Computed values

According to DFT-r2SCAN, Hg2Cd2MgS2Te3 (No. 8) (remark: doubtful: it includes the strain energy of another functional's geometry) has an energy of formation of -0.57 eV/atom.
According to PBEsol+D3, the (10-10) surface plane of wurtzite silicon carbide (film thickness: 5.3 Å, termination: H) has an electron affinity of 1.77 eV.
At the LAK level, the (0001) surface plane of t-tellurium (11.9 Å thick layer) (remark: doubtful: it includes the strain energy of another functional's geometry) shows a surface energy of 0.20 J/m2.
According to DFT-r2SCAN, the (11-20) surface of RuIr (R-3m) (6.7 Å film) has a density of states within about 0.2 eV of the Fermi level of 1.226 states/eV per atom.
At the MACE-MPA-0 (machine-learned potential) level, the (11-20) surface of Sn2SSe (R-3m) (8.3 Å film) shows a surface energy of 0.10 J/m2.
At the PBE+D3(BJ) level, a freestanding sheet of TiSn2S6 (titanium tin sulfide) (No. 12) (2L) shows a mean distance to the nearest neighbour of 2.499 Å, a height between the outermost atoms of 8.808 Å and a mean spacing of the layers of 5.736 Å.
According to HSE06@PBE, Al2GaAs2P (No. 156) has a calculated smallest direct gap of 2.197 eV.
According to DFT-PBE, Ga-site In (In(Ga)) in corundum-type gallium oxide (1/16 substitution) has a substitution energy of 0.99 eV.
According to DFT (LDA), the (010) surface plane of Ga4AlAs5 (gallium aluminum arsenide) (No. 8) (6.0 Å thick layer) has a calculated band gap of 0.15 eV. When Al0.2Ga0.8As (alloy, F-43m) is measured, the band gap is 1.7 eV (film, host layers of quantum well solar cell).
According to PET-OMat-S (machine-learned potential), a neutral Ni-site vacancy (V(Ni)) (site 1 of 2) in IrPtNi2Si4 (iridium platinum nickel silicide) (No. 6) (pure-element reservoirs, 32-atom supercell) has a defect formation energy of 2.03 eV.
According to DFT-PBE, Cd substituting for In in Au3AgIn (P3m1) (1 in 6) has a lattice constant a of 4.606 Å, a lattice constant c of 5.719 Å, a mean distance from the doped site to its 11 nearest neighbours of 3.091 Å and a change in volume per atom of -0.192 %.
At the PET-OMat-S (machine-learned potential) level, the (100) surface plane of C54-titanium disilicide (7.2 Å thick layer) shows a surface energy of 2.01 J/m2.
At the PBE+D3(BJ) level, a neutral Mg-site vacancy (V(Mg)) (site 2 of 3) in Mg5ZnO6 (magnesium zinc oxide) (No. 10) (cell size N_atoms = 24) shows a net spin moment of the cell of 1.999 μB and a largest spin moment on one atom of 0.242 μB.
According to DFT-r2SCAN, a neutral In vacancy in InGa2P3 (P21) (24-atom cell, from the pure elements) has a defect formation energy of 4.32 eV.
According to DFT-PBEsol, GaAlInScO6 (No. 146) has a bulk modulus of 199 GPa.
According to DFT-PBEsol, a neutral Sn-on-Sb antisite in Au2InSn2Sb (P-4m2) (24-atom cell) has a mean outward shift of the defect site's first shell of neighbours of -0.033 Å and a largest shift of a host atom of 0.033 Å.